Computed values

[rev-vdW-DF2] HI adsorbed on the Rh(111) surface with 1.9 preadsorbed Cp ligands per nm², surface cell area 1.57 nm²: shortest bond from adsorbate I to surface Rh = 2.64 Å, I-H bond length within the adsorbate = 1.69 Å
[HSE06 on r2SCAN geometries] amorphous mixed oxide of indium, gallium and zinc in the atomic proportions 2:3:1, O atom (bonded to 3 Ga; 2.61 Å from the defect) at an O vacancy with one H 2.0 Å away (charge -1; as H on metal; the missing O was bonded to 1 In and 2 Ga; the metals nearest to the vacant site are In at 1.5 Å, Ga at 2.0 Å, Ga at 2.6 Å, Zn at 3.3 Å and Ga at 3.4 Å) (remark: such values missed their lab check; a learned potential made the glass; it may ionize in a larger cell; metals trap two of the electrons, and in HSE06 such forms are almost never as stable as charge +1): quadrupole coupling C_Q of ¹⁷O = 4.99 MHz